r2SCAN+rVV10 gives GdSnI8O23Cl (space group P1) (remark: the magnetic order is undecided) a maximum magnetic moment on an individual atom of 6.82 μ_B.
r²SCAN predicts that a (010)-oriented surface of LiScHf4Zr15O39 (space group P1) (remark: may be polar) has a surface energy of 1.34 J m⁻².
r²SCAN predicts that Ta4BeSi3As4 (space group Pm) has a mean atomic volume of 15.7 Å^3/atom.
r²SCAN predicts that Th2Co14B (space group P4_2/mnm) has a ΔEf of -0.11 eV per atom.
r²SCAN gives LaRu2SnN (space group Cmcm) a bulk modulus B of 143 GPa.
r2SCAN+rVV10 predicts that Gd3NTe3 (space group Cmce) has a theoretical band gap Eg of 0.94 eV.
r²SCAN gives Tc33Ni9Pd22 (space group P-6m2) a ρ_calc of 11.44 g/cm³, a ΔE vs. competing phases of 37 meV per atom, an atomisation energy per atom of 5.35 eV per atom and an electronic DOS g(EF) of 0.79 per eV per atom.
r²SCAN predicts that Fe3Te4 (space group C2/m) (remark: the magnetic order is undecided) has a maximum magnetic moment on an individual atom of 3.08 μ_B, a net magnetization of 0.00 T, a Fermi-level spin polarization magnitude of 0.00 % and an energy advantage of parallel spin alignment over the best alternative arrangement of -84 meV per magnetic atom.
HSE gives Zn14AuHf13O42 (space group P1) a mean atomic volume of 11.6 Å^3/atom.
r²SCAN predicts that Sr4CuFeGe2O12 (space group P4/mmm) (remark: the magnetic order is undecided) has a total magnetic moment per atom of 0.00 μ_B/atom.
vdW-DF-cx gives Rb2Pt3SnTe6 (space group R-3m) a ρ_calc of 7.25 g/cm³ and a ΔE vs. competing phases of 107 meV per atom.
r2SCANh predicts that PdIn14Ge6S28 (space group P-1) has a theoretical band gap Eg of 1.04 eV.
HSE predicts that LiTlCd2Te4 (space group Pmn2_1) has a theoretical Eg^dir of 1.44 eV.
G₀W₀@r2SCAN (with r2SCAN's spin-orbit coupling added) predicts that ZnBe4Se5 (space group P2_1) has a theoretical G0W0+SOC direct band gap of 4.89 eV and a theoretical difference between the direct and fundamental band gaps (G0W0+SOC) of 0.37 eV.
rev-vdW-DF2 predicts that CuGaSe2 (space group P2/m) has a ρ_calc of 5.55 g/cm³ and a ΔE vs. competing phases of 92 meV per atom. Experiment gives CuGaSe2 (chalcopyrite, I-42d) a density of 5.56 g/cm³.
HSE gives Zr4Ni4SnGe3 (space group P-43m) a theoretical band gap Eg of 0.75 eV.
r2SCAN+rVV10 gives Y4Bi3S (space group R-3m) a total magnetic moment per atom of 0.00 μ_B/atom.
HSE gives BaPbS2 (space group P2_1/c) a theoretical Eg^dir of 2.23 eV.
r²SCAN gives ordered LiMg0.25Zn0.75N (space group P-43m) a bulk modulus B of 123 GPa.
r2SCAN+rVV10 gives the (0001) surface of Gd2YO3ClF2 (space group P-3m1) a surface energy of 0.11 J m⁻².
HSE predicts that Cu4TiSe4 (space group I-42m) has a ΔEf of -0.66 eV per atom.
r²SCAN gives Sc5AlN6 (space group C2/m) a ΔEf of -1.99 eV per atom.
r2SCAN+rVV10 predicts that a (10-14)-oriented surface of KLaS2 (space group R-3m) has a semilocal IP of 5.17 eV and an electron affinity at the semilocal level of 2.23 eV.
HSE predicts that As4O6 (space group P6_3/mmc) has a theoretical band gap Eg of 5.13 eV. As measured, As4O6 (phase not stated) has a band gap of 4.0 eV.
r²SCAN predicts that a (011)-oriented surface of Y2Ni4Ga3 (space group Cmce) (NM calculation) has a workfunction of 3.73 eV.
r2SCANh predicts that TlLa16Ir15O48 (space group P-1) (remark: with spin-orbit coupling) has a ΔE vs. competing phases of 51 meV per atom.
r²SCAN gives Ag3Zn2Ga (space group P21/m) a ρ_calc of 9.08 g/cm³, an atomisation energy per atom of 2.40 eV per atom and an electronic DOS g(EF) of 0.254 per eV per atom.
r²SCAN gives a (210)-oriented surface of Ti3Ru5B2 (space group P4/mbm) a surface energy of 2.69 J m⁻².
r²SCAN gives SrSn4As5 (space group I4/m) a ρ_calc of 6.23 g/cm³, a ΔE vs. competing phases of 114 meV per atom, an atomisation energy per atom of 3.17 eV per atom and an electronic DOS g(EF) of 0.26 per eV per atom.
the study of a defect (r2SCAN+rVV10, against HSE06's band edges) gives the H interstitial in CuAlI4 (space group I222) a formation energy of the defect with the Fermi level at mid-gap, under growth conditions that favour it of 1.91 eV.
r²SCAN gives ordered Rb0.5Na0.5HoO2 (space group P-6m2) a static permittivity εs in the screened Coulomb potential of a point charge of 13.7.
r²SCAN predicts that Mn2Fe (space group I4/mmm) has a total magnetic moment per atom of 0.00 μ_B/atom.